DFT results

Task: estimate the optB88-vdW//rev-vdW-DF2 result for the H-transfer step from adsorbed CH3C(O)CHC(CH2)O to the Pt(111) surface, CH3C(O)CHC(CH2)O* → CH2C(O)CHC(CH2)O* + H* (remark: not checked against measurements).
Answer: ΔE_rxn (species adsorbed separately) 0.04 eV

Q: What does RPBE//rev-vdW-DF2 give for decomposition of adsorbed MoO(OH)Br2 to adsorbed MoOBr2 and adsorbed OH on the Mo(321) surface (remark: this method puts whole depositions too far uphill; a pose with a barely broken bond is lower)?
A: The ΔE_rxn (species adsorbed separately) is -0.61 eV.

Q: What does r2SCAN+rVV10 give for the reaction Ti-O + H2O → Ti-OH + H-O of one molecule with one Ti-O bond in TiO2 (amorphous) (one typical bond, r = 2.02 Å, θ(Ti–O–Ti) = 101°/138° to it, nearest neighbors of attacked Ti: 6 O, of leaving O: 3 Ti) (remark: this method missed its lab check on reaction energies; a learned potential made the glass; other bonds change too; the search is unsure in glasses with a metal; the attacked bond doesn't fully break)?
A: The reaction energy relative to the gas-phase molecule and the pristine glass (negative = exothermic) is 0.68 eV.

Task: estimate the r2SCAN+rVV10//rev-vdW-DF2 result for the reaction MoCp2* → Mo(Cp)* + (Cp)* on Mo/N-terminated β-Mo2N(001) (remark: this method puts whole depositions too far uphill).
Answer: ΔE_rxn (species adsorbed separately) 0.07 eV

Q: What does HSE06-D3(BJ)//r2SCAN+rVV10 give for the reaction Ru(tmm)(CO)3 → Ru(tmm)(CO)2* + CO (Ru(tmm)(CO)3 = tricarbonyl(trimethylenemethane)ruthenium) at a full inhibitor layer of CF3COOH (bound by CF3COOH + OH* → C2O2F3* + H2O; 3.4 per nm²) on amorphous SiO2 surface with an OH density of 4.1 nm⁻² (1.45 nm² supercell) (remark: not checked against measurements; one patch of a glass that a learned potential made; the separated products may be too high; the slab has a lower form)?
A: The ΔEr for non-interacting reactants going to non-interacting products is 1.94 eV.

Task: estimate the r2SCAN+rVV10//rev-vdW-DF2 result for Al(C2H5)2Br* → Al(C2H5)2* + Br* on Al/Sc-terminated Al3Sc(111) (remark: this method puts whole depositions too far uphill).
Answer: ΔE_rxn (species adsorbed separately) -0.20 eV

Q: What does optB88-vdW//rev-vdW-DF2 give for the surface reaction HI(ads) → H(ads) + I(ads) on Si-terminated Mo3Si(110) (remark: not checked against measurements)?
A: The ΔE_rxn (species adsorbed separately) is -0.95 eV.

Q: What does rev-vdW-DF2 give for the reaction CH2NH* → CH2* + NH* on Ru(10-15) (remark: not checked against measurements)?
A: The ΔE_rxn (species adsorbed separately) is -0.40 eV.

Q: What does optB88-vdW//rev-vdW-DF2 give for the formation of RhF5* and SiCl3F* from RhF6* and SiCl3* on the Si-terminated (011) facet of MnP-type RhSi (b < a < c setting) (remark: this method puts whole depositions too far uphill)?
A: The ΔE_rxn (species adsorbed separately) is -1.66 eV.

Q: What does RPBE//rev-vdW-DF2 give for the reaction Ni(CH2CHCH2)2* → Ni(CH2CHCH2)* + CH2CHCH2* on Ni-terminated δ-Ni2Si(100) (axes b < a < c) (remark: this method puts whole depositions too far uphill)?
A: The ΔE_rxn (species adsorbed separately) is -0.67 eV.

Task: estimate the RPBE//rev-vdW-DF2 result for the reaction CH* + O* → OH* + C* on Rh(211) (remark: not checked against measurements).
Answer: ΔE_rxn (species adsorbed separately) -0.25 eV

Q: What does r2SCAN+rVV10//rev-vdW-DF2 give for the elementary step C2H2* → 2CH* on NiSi(111) (Ni/Si-terminated) (remark: not checked against measurements)?
A: The ΔE_rxn (species adsorbed separately) is 0.15 eV.

Q: What does rev-vdW-DF2//r2SCAN+rVV10 give for the reaction Si-H* + SiMe3(NMe2) → Si-NMe2* + SiHMe3 (SiMe3(NMe2) = (dimethylamino)trimethylsilane) on H-terminated Si(110) (one H per top-layer Si atom) (1.25 nm² supercell) (remark: not checked against measurements)?
A: The final-state energy with products adsorbed, relative to reactants at infinite separation is -0.11 eV, the ΔEr for non-interacting reactants going to non-interacting products is 0.20 eV and the desorption energy of the gaseous by-product is 0.31 eV.

Q: What does RPBE//rev-vdW-DF2 give for the reaction NH* + O* → OH* + N* on Al-terminated RuAl(100) (remark: not checked against measurements)?
A: The ΔE_rxn (species adsorbed separately) is 0.12 eV.

Task: estimate the rev-vdW-DF2 result for the elementary step CH3NC(CH3)NCH* + O* → CH3NC(CH3)NC* + OH* on Cu(111) (remark: not checked against measurements).
Answer: ΔE_rxn (species adsorbed separately) -0.44 eV

Task: estimate the rev-vdW-DF2//r2SCAN+rVV10 result for the reaction [C4H9O3P]H* + MoOCl4 → [C4H9O3P]MoOCl3* + HCl at a full inhibitor layer of butylphosphonic acid (bound by BuPO3H2 + OH* → PC4H10O3* + H2O; 5.4 per nm²) on amorphous Al2O3 surface with an OH density of 7.2 nm⁻² (1.11 nm² supercell) (remark: not checked against measurements; a chelated product may be lower; one patch of a glass that a learned potential made; other bonds change too; the reference layer relaxed to a lower form; the slab has a lower form).
Answer: ΔEr for non-interacting reactants going to non-interacting products 0.91 eV

Q: What does rev-vdW-DF2 give for the reaction IrI3* → IrI2* + I* on Ir(111) (remark: this method puts whole depositions too far uphill)?
A: The ΔE_rxn (species adsorbed separately) is -0.06 eV.

Task: estimate the rev-vdW-DF2//r2SCAN+rVV10 result for the etch step (*N)3SiF + HCl(g) → (*N)2SiClF + *NH (HCl breaking the Si-N back bond) on amorphous Si3N4 with 4.3 × 10¹⁴ F/cm² and 4.3 × 10¹⁴ NH/cm² (fourfold-coordinated Si, initially 1.58 Å from F and 1.73/1.77/1.80 Å from its N neighbors, 1.77 Å bond dissociates, 1.16 nm² simulation cell) (remark: not checked against measurements; its edge-sharing tetrahedra may be unusually reactive; one patch of a glass that a learned potential made; one site of one small amorphous model; the surface is metastable, as it has a lower form).
Answer: reaction energy from separated reactants to product 0.19 eV

Q: What does optB88-vdW//r2SCAN+rVV10 give for the reaction Hf(NMe2)4 → HfC8H24N4(H2)* (in which the surface's O-H bond parts, with what it took from the surface in brackets; Hf(NMe2)4 = tetrakis(dimethylamido)hafnium) on amorphous Ta2O5 surface with an OH density of 4.7 nm⁻² (1.27 nm² supercell) (remark: not checked against measurements; one patch of a glass that a learned potential made; the slab has a lower form)?
A: The final-state energy with products adsorbed, relative to reactants at infinite separation is -3.21 eV.

Task: estimate the r2SCAN+rVV10//rev-vdW-DF2 result for the elementary step CH2* + O* → CH* + OH* on Ni(111) (remark: not checked against measurements).
Answer: ΔE_rxn (species adsorbed separately) -0.26 eV

Task: estimate the optB88-vdW//rev-vdW-DF2 result for dissociation of adsorbed MoOI4 into MoI4* and O* on Si-terminated t-MoSi2(112) (tetragonal) (remark: this method puts whole depositions too far uphill; the surface itself rearranges).
Answer: ΔE_rxn (species adsorbed separately) -0.21 eV

Q: What does r2SCAN+rVV10 give for the reaction [C5H7O2]* + Hf(NEtMe)4 → NEtMe* + [C5H7O2]Hf(NEtMe)3* (Hf(NEtMe)4 = tetrakis(ethylmethylamido)hafnium) at a full inhibitor layer of acetylacetone (enol) (bound by Hacac + OH* → C5H7O2* + H2O; 3.3 per nm²), less one molecule per cell, on amorphous HfO2 surface with an OH density of 6.7 nm⁻² (1.19 nm² supercell) (remark: not checked against measurements; one patch of a glass that a learned potential made; other bonds change too)?
A: The final-state energy with products adsorbed, relative to reactants at infinite separation is 0.04 eV.

Task: estimate the RPBE//r2SCAN+rVV10 result for the reaction H* + H* → H2(g) (recombinative desorption) at the two atoms of one dimer (Ge-H and Ge-H) on H-terminated Si(001)-(2×1) (2.36 nm² surface cell) (remark: not checked against measurements).
Answer: ΔE_rxn (separated products) 1.03 eV, E_rxn, adsorbed final state, no desorption 1.05 eV and desorption energy of the gaseous product -0.02 eV

Task: estimate the rev-vdW-DF2//r2SCAN+rVV10 result for the etch step *Al + *NH2 + HF(g) → *Al-F + NH3(g) (HF turning NH2 into NH3) on (NH2 + H)/AlN(10-10) (1 NH2 per top Al site, 1 H per top N site) (0.93 nm² surface cell) (remark: not checked against measurements).
Answer: ΣE(isolated products) − ΣE(isolated reactants) -1.37 eV, energy of reaction from infinitely separated reactants to surface-bound products prior to desorption -1.72 eV and desorption energy of the gas-phase product 0.35 eV

Task: estimate the optB88-vdW//r2SCAN+rVV10 result for the reaction Ru(tmm)(CO)3 → Ru(tmm)(CO)2* + CO (Ru(tmm)(CO)3 = tricarbonyl(trimethylenemethane)ruthenium) at a full inhibitor layer of 3-hexyne (bound by hexyne + H* → C6H11*; 2.8 per nm²) on Cu2O(100) with 5.6 bridging OH per 100 Å² (model for the native oxide on copper) (1.43 nm² supercell) (remark: not checked against measurements).
Answer: final-state energy with products adsorbed, relative to reactants at infinite separation 2.08 eV

Q: What does r2SCAN+rVV10//rev-vdW-DF2 give for SiHF2(ads) → SiHF(ads) + F(ads) on Si-terminated TaSi2(10-12) (remark: not checked against measurements; the surface itself rearranges)?
A: The ΔE_rxn (species adsorbed separately) is 0.04 eV.

Q: What does optB88-vdW//rev-vdW-DF2 give for the reaction Ir(CO)* → Ir* + CO* on Al/Ir-terminated IrAl(110) (remark: this method puts whole depositions too far uphill)?
A: The ΔE_rxn (species adsorbed separately) is 0.18 eV.

Q: What does RPBE//rev-vdW-DF2 give for the surface reaction HI(ads) → H(ads) + I(ads) on Al/Ni-terminated NiAl(110) (remark: not checked against measurements)?
A: The ΔE_rxn (species adsorbed separately) is -1.32 eV.

Q: What does optB88-vdW//rev-vdW-DF2 give for COH* → CO* + H* on Al/Rh-terminated RhAl(110) (remark: not checked against measurements)?
A: The ΔE_rxn (species adsorbed separately) is -1.55 eV.

Q: What does optB88-vdW//r2SCAN+rVV10 give for the reaction MoO2Cl2 → MoO2Cl* + Cl* at a full inhibitor layer of trimethoxy(propyl)silane (bound by Si(nPr)(OMe)3 → SiC5H13O2* + CH2O* + ½ H2; 2.0 per nm²), less one molecule per cell, on bare W(110) (1.48 nm² cell) (remark: not checked against measurements; the reference layer relaxed to a lower form)?
A: The final-state energy with products adsorbed, relative to reactants at infinite separation is -4.82 eV.

Q: What does rev-vdW-DF2 give for the reaction Ti(NH2)Br2* → Ti(HBr)(NH)Br* on N/Ti-terminated TiN(100) (remark: this method puts whole depositions too far uphill)?
A: The ΔE_rxn (species adsorbed separately) is 2.41 eV.

Task: estimate the optB88-vdW//rev-vdW-DF2 result for the reaction NbH2(Cp)* → NbH(Cp)* + H* on Si-terminated NbSi2(10-12) (remark: this method puts whole depositions too far uphill; the surface itself rearranges).
Answer: ΔE_rxn (species adsorbed separately) -0.18 eV